Simulation summary

Within DFT-r2SCAN, TaRhPtCu (space group No. 119) is found to have a 3d-projected electron count per Cu site in the occupied bands of 9.7 and an occupied Cu 3d band center relative to the Fermi level of -3.02 eV.
NaIn2MoF8 (space group No. 12) was studied in r2SCAN+U, where its 2p-projected electron count per F site in the occupied bands equals 5.6 and its occupied F 2p band centre relative to the VBM equals -4.31 eV.
ReMnIr6 (space group P4/mmm) was studied in DFT-r2SCAN, where its 5d-projected electron count per Re site in the occupied bands equals 5.8, its occupied Re 5d band center relative to the Fermi level equals -4.09 eV, its 3d-projected electron count per Mn site in the occupied bands equals 5.5, its occupied Mn 3d band center relative to the Fermi level equals -3.03 eV, its 5d-projected electron count per Ir site in the occupied bands equals 7.9 and its occupied Ir 5d band center relative to the Fermi level equals -3.76 eV.
Within DFT-r2SCAN, Ba4AgSn3O12 (space group No. 229) is found to have a 5p-projected electron count per Sn site in the occupied bands of 0.9, an occupied Sn 5p band center relative to the Fermi level of -4.43 eV, a 2p-projected electron count per O site in the occupied bands of 5.2 and an occupied O 2p band center relative to the Fermi level of -2.23 eV.
V3Cr8Al (space group No. 156) was studied in DFT-r2SCAN, where its 3d-projected electron count per V site in the occupied bands equals 3.8, its occupied V 3d band center relative to the Fermi level equals -1.71 eV, its 3d-projected electron count per Cr site in the occupied bands equals 5.2, its occupied Cr 3d band center relative to the Fermi level equals -2.11 eV, its 3p-projected electron count per Al site in the occupied bands equals 2.4 and its occupied Al 3p band center relative to the Fermi level equals -3.31 eV.
Rb2PtI2Br4 (space group No. 139) was studied in r2SCAN+rVV10, where its 4p-projected electron count per Rb site in the occupied bands equals 6.0, its occupied Rb 4p band centre relative to the VBM equals -9.82 eV, its 5d-projected electron count per Pt site in the occupied bands equals 8.4, its occupied Pt 5d band centre relative to the VBM equals -3.63 eV, its 5p-projected electron count per I site in the occupied bands equals 5.3 and its occupied I 5p band centre relative to the VBM equals -1.44 eV.
Within r2SCAN+rVV10, Sb16Te3 (space group No. 166) is found to have a 5s-projected electron count per Sb site in the occupied bands of 1.8, an occupied Sb 5s band center relative to the Fermi level of -9.51 eV, a 5p-projected electron count per Sb site in the occupied bands of 3.1, an occupied Sb 5p band center relative to the Fermi level of -3.58 eV, a 5s-projected electron count per Te site in the occupied bands of 1.9 and an occupied Te 5s band center relative to the Fermi level of -11.83 eV.
Within DFT-r2SCAN, Mg4Cu2Ga5 (space group P2/m) is found to have a 3d-projected electron count per Cu site in the occupied bands of 9.8, an occupied Cu 3d band center relative to the Fermi level of -3.48 eV, a 4s-projected electron count per Ga site in the occupied bands of 1.3, an occupied Ga 4s band center relative to the Fermi level of -6.23 eV, a 4p-projected electron count per Ga site in the occupied bands of 2.6 and an occupied Ga 4p band center relative to the Fermi level of -3.41 eV.
B2 YMg was studied in DFT-r2SCAN, where its 4d-projected electron count per Y site in the occupied bands equals 2.4 and its occupied Y 4d band center relative to the Fermi level equals -1.06 eV.
Within DFT-r2SCAN, ZnInGa2 (space group P4/mmm) is found to have a 4s-projected electron count per Ga site in the occupied bands of 1.4, an occupied Ga 4s band center relative to the Fermi level of -5.41 eV, a 4p-projected electron count per Ga site in the occupied bands of 2.2 and an occupied Ga 4p band center relative to the Fermi level of -3.94 eV.
NaLiB2N2H10 (space group No. 2) was studied in DFT-r2SCAN, where its 2p-projected electron count per B site in the occupied bands equals 2.4, its occupied B 2p band centre relative to the VBM equals -2.65 eV, its 2p-projected electron count per N site in the occupied bands equals 4.3, its occupied N 2p band centre relative to the VBM equals -3.79 eV, its 1s-projected electron count per H site in the occupied bands equals 0.8 and its occupied H 1s band centre relative to the VBM equals -3.79 eV.
Within DFT-r2SCAN, Zr2Se2S (space group No. 12) is found to have a 4d-projected electron count per Zr site in the occupied bands of 2.9, a 4p-projected electron count per Se site in the occupied bands of 4.5, an occupied Se 4p band center relative to the Fermi level of -4.15 eV, a 3p-projected electron count per S site in the occupied bands of 4.6 and an occupied S 3p band center relative to the Fermi level of -4.57 eV.
Au7ZnAl2 (space group No. 139) was studied in DFT-r2SCAN, where its 5d-projected electron count per Au site in the occupied bands equals 9.7, its occupied Au 5d band center relative to the Fermi level equals -4.92 eV, its 3d-projected electron count per Zn site in the occupied bands equals 10, its occupied Zn 3d band center relative to the Fermi level equals -7.73 eV, its 3p-projected electron count per Al site in the occupied bands equals 2.5 and its occupied Al 3p band center relative to the Fermi level equals -4.18 eV.
Within DFT-r2SCAN, Sr2InGa2 (space group No. 12) is found to have a 5s-projected electron count per In site in the occupied bands of 1.2, an occupied In 5s band center relative to the Fermi level of -5.62 eV, a 5p-projected electron count per In site in the occupied bands of 2.4, an occupied In 5p band center relative to the Fermi level of -2.42 eV, a 4s-projected electron count per Ga site in the occupied bands of 1.3 and an occupied Ga 4s band center relative to the Fermi level of -5.87 eV.
Within DFT-r2SCAN, Nb12PtIn3 (space group No. 47) is found to have a 4d-projected electron count per Nb site in the occupied bands of 4.3, an occupied Nb 4d band center relative to the Fermi level of -1.90 eV, a 5d-projected electron count per Pt site in the occupied bands of 8.7, an occupied Pt 5d band center relative to the Fermi level of -4.39 eV, a 5s-projected electron count per In site in the occupied bands of 1.0 and an occupied In 5s band center relative to the Fermi level of -6.58 eV.
Within DFT-r2SCAN, Pt3Au2In8 (space group No. 65) is found to have a 5p-projected electron count per In site in the occupied bands of 2.0 and an occupied In 5p band center relative to the Fermi level of -3.95 eV.
CaLa4Pt4 (space group No. 87) was studied in DFT-r2SCAN, where its 5d-projected electron count per La site in the occupied bands equals 2.1, its occupied La 5d band center relative to the Fermi level equals -2.72 eV, its 4f-projected electron count per La site in the occupied bands equals 0.2, its occupied La 4f band center relative to the Fermi level equals -2.69 eV, its 5d-projected electron count per Pt site in the occupied bands equals 9.0 and its occupied Pt 5d band center relative to the Fermi level equals -3.52 eV.
C11H8N4 (space group No. 11) was studied in r2SCAN+rVV10, where its 2p-projected electron count per C site in the occupied bands equals 2.6, its occupied C 2p band centre relative to the VBM equals -4.33 eV, its 1s-projected electron count per H site in the occupied bands equals 0.7, its occupied H 1s band centre relative to the VBM equals -4.62 eV, its 2p-projected electron count per N site in the occupied bands equals 3.5 and its occupied N 2p band centre relative to the VBM equals -2.96 eV.
SrPt3Sb2 (space group C2/m) was studied in DFT-r2SCAN, where its 5d-projected electron count per Pt site in the occupied bands equals 9.2, its occupied Pt 5d band center relative to the Fermi level equals -3.33 eV, its 5s-projected electron count per Sb site in the occupied bands equals 1.7, its occupied Sb 5s band center relative to the Fermi level equals -10.14 eV, its 5p-projected electron count per Sb site in the occupied bands equals 3.5 and its occupied Sb 5p band center relative to the Fermi level equals -4.16 eV.
Within r2SCAN+rVV10, C14H12O4 (space group P-1) is found to have a 2p-projected electron count per C site in the occupied bands of 2.7, an occupied C 2p band centre relative to the VBM of -4.94 eV, a 1s-projected electron count per H site in the occupied bands of 0.6, an occupied H 1s band centre relative to the VBM of -6.16 eV, a 2p-projected electron count per O site in the occupied bands of 4.6 and an occupied O 2p band centre relative to the VBM of -4.88 eV.
Within DFT-r2SCAN, Ba3In3Ga8 (space group No. 71) is found to have a 5p-projected electron count per Ba site in the occupied bands of 5.9, an occupied Ba 5p band center relative to the Fermi level of -13.65 eV, a 5s-projected electron count per In site in the occupied bands of 1.3, an occupied In 5s band center relative to the Fermi level of -4.98 eV, a 5p-projected electron count per In site in the occupied bands of 2.0 and an occupied In 5p band center relative to the Fermi level of -2.89 eV.
Within DFT-r2SCAN, Nb3Ru3Ge2Si (space group P31m) is found to have a 4p-projected electron count per Ge site in the occupied bands of 2.9, an occupied Ge 4p band center relative to the Fermi level of -3.99 eV, a 3p-projected electron count per Si site in the occupied bands of 2.7 and an occupied Si 3p band center relative to the Fermi level of -4.33 eV.
Within DFT-r2SCAN, TiPtIn2 (space group No. 63) is found to have a 3d-projected electron count per Ti site in the occupied bands of 2.8, an occupied Ti 3d band center relative to the Fermi level of -1.82 eV, a 5d-projected electron count per Pt site in the occupied bands of 9.0, an occupied Pt 5d band center relative to the Fermi level of -4.00 eV, a 5s-projected electron count per In site in the occupied bands of 1.1 and an occupied In 5s band center relative to the Fermi level of -6.30 eV.
Cs2LiCuCl4 (space group No. 70) was studied in r2SCAN+rVV10, where its 5p-projected electron count per Cs site in the occupied bands equals 6.0, its occupied Cs 5p band centre relative to the VBM equals -8.43 eV, its 3d-projected electron count per Cu site in the occupied bands equals 9.9, its occupied Cu 3d band centre relative to the VBM equals -0.53 eV, its 3p-projected electron count per Cl site in the occupied bands equals 5.7 and its occupied Cl 3p band centre relative to the VBM equals -3.59 eV.